HLE17 run on orthorhombic AlWTiHf2N5 (No. 44), uniaxially strained by -2% along [010] finished: average DOS within approximately ±0.2 eV of the Fermi level = 0.435 states/eV per atom
DFT (r2SCAN) run on tetragonal Ba2CdPb7 (No. 115), lattice fixed to that of Ba2CdIn7 finished: average DOS within approximately ±0.2 eV of the Fermi level = 0.366 states/eV per atom
HSE12s run on RhNi2Cu2Al5 (P4mm) finished: average DOS within approximately ±0.2 eV of the Fermi level = 0.240 states/eV per atom
WC run on Sc3CuPd (P2/m) finished: average DOS within approximately ±0.2 eV of the Fermi level = 1.037 states/eV per atom
HISS run on tetragonal SrEu3Mg4 (No. 123) finished: average DOS within approximately ±0.2 eV of the Fermi level = 0.727 states/eV per atom, spin polarization around the Fermi energy = -1.98 %, maximum spin magnetic moment on a single atom = 7.154 μ_B
hybrid DFT (HSE06) run on tetragonal Sc5Ag4Sn (No. 123), lattice fixed to that of Sc5Ag4Al (remark: doubtful: the average over energy may be far from the value at the Fermi level itself, and can even change the other way) finished: average DOS within approximately ±0.2 eV of the Fermi level = 0.535 states/eV per atom
DFT (LDA) run on tetragonal Cd2Y3 (No. 123), at 6 GPa finished: average DOS within approximately ±0.2 eV of the Fermi level = 1.288 states/eV per atom
hybrid DFT (HSE06) run on orthorhombic Nb3GaN (No. 63), +0.8% (001) biaxial strain finished: average DOS within approximately ±0.2 eV of the Fermi level = 0.393 states/eV per atom, strain energy Es = 2.325 meV atom⁻¹, average in-plane stress (σxx + σyy)/2 (tensile > 0) = 3.165 GPa
hybrid DFT (HSE06) run on tetragonal Ca3ScAu4 (No. 123) finished: average DOS within approximately ±0.2 eV of the Fermi level = 0.452 states/eV per atom
hybrid DFT (HSE06) run on CsCl-type IrAl, uniaxially strained by +3% along [110] (remark: doubtful) finished: average DOS within approximately ±0.2 eV of the Fermi level = 0.173 states/eV per atom
hybrid DFT (HSE06) run on cubic Cd3SnTe4 (No. 221), +2.25% shear, axes [110] and [001] finished: average DOS within approximately ±0.2 eV of the Fermi level = 0.149 states/eV per atom
r2SCAN+D3(BJ) run on Hf3S2Se2Te2 (P3m1) finished: average DOS within approximately ±0.2 eV of the Fermi level = 0.160 states/eV per atom
DFT (r2SCAN) run on Rh3PtCu4 (P2/m), on the lattice of Co3PtCu4 finished: average DOS within approximately ±0.2 eV of the Fermi level = 0.745 states/eV per atom
DFT (PBEsol) run on RhAuCu4 (Pmmm), +3% biaxial strain in the (001) plane, other dimensions held finished: average DOS within approximately ±0.2 eV of the Fermi level = 0.785 states/eV per atom, strain energy Es = 24.80 meV atom⁻¹, average in-plane stress (σxx + σyy)/2 (tensile > 0) = 9.536 GPa
revTPSS run on orthorhombic Ag3BiO6 (No. 65) finished: average DOS within approximately ±0.2 eV of the Fermi level = 0.779 states/eV per atom
hybrid DFT (HSE06) run on Ti2MnSe3S3 (Cm) finished: average DOS within approximately ±0.2 eV of the Fermi level = 0.060 states/eV per atom, spin polarization around the Fermi energy = 81.27 %, maximum spin magnetic moment on a single atom = 3.577 μ_B
LAK run on CaZnSi (P63/mmc) finished: average DOS within approximately ±0.2 eV of the Fermi level = 0.169 states/eV per atom
DFT (r2SCAN) run on RhCuSn3 (I4mm), on the lattice of RhCuAl3 finished: average DOS within approximately ±0.2 eV of the Fermi level = 0.458 states/eV per atom
rMS-RPBEl run on tetragonal ordered Fe3Ga0.5In0.5 (No. 123) finished: average DOS within approximately ±0.2 eV of the Fermi level = 0.435 states/eV per atom, spin polarization around the Fermi energy = -52.55 %, maximum spin magnetic moment on a single atom = 2.515 μ_B
DFT (LDA) run on rhombohedral AuVS2 (No. 166), at 15 GPa finished: average DOS within approximately ±0.2 eV of the Fermi level = 0.397 states/eV per atom, ⟨vF⟩ = 3.952 10⁵ m/s
DFT (PBEsol) run on orthorhombic Hf3NbMn4 (No. 47) finished: average DOS within approximately ±0.2 eV of the Fermi level = 1.026 states/eV per atom
DFT (r2SCAN) run on rhombohedral PtAg (No. 166), at 5 GPa finished: average DOS within approximately ±0.2 eV of the Fermi level = 0.595 states/eV per atom, ⟨vF⟩ = 6.018 10⁵ m/s
DFT (PBEsol) run on tetragonal TaCu2Al5 (No. 139), at 6 GPa finished: average DOS within approximately ±0.2 eV of the Fermi level = 0.366 states/eV per atom, GH = 55.53 GPa, aggregate Young's modulus Y (VRH) = 148.8 GPa, elastic tensor component C11 = 240.2 GPa, elastic tensor component C12 = 90.81 GPa, elastic tensor component C13 = 147.6 GPa
hybrid DFT (HSE06) run on tetragonal Ag5Li3 (No. 123), at 6 GPa finished: average DOS within approximately ±0.2 eV of the Fermi level = 0.251 states/eV per atom